Simulation summary

Task: estimate the HSE06 on r2SCAN geometries result for an O atom (bonded to 2 In and 1 Ga; 3.94 Å from the defect) at interstitial H (charge -1; as a hydroxyl; nearest metals Zn at 2.5 Å, In at 2.8 Å, Ga at 2.9 Å, In at 2.9 Å and Ga at 3.5 Å) in amorphous InGaZnO4 of low density (4.75 g/cm³) (remark: such values missed their lab check; a learned potential made the glass; it may ionize in a larger cell; metals trap two of the electrons, and in HSE06 such forms are almost never as stable as charge +1; includes a lasting rearrangement of the glass).
Answer: quadrupole coupling C_Q of ¹⁷O 6.42 MHz